ZnGeAsP (space group Cc), (110) surface, ending in half a plane of As over Zn, from the bulk band edges by HSE06 hybrid DFT => CBM depth below vacuum 3.35 eV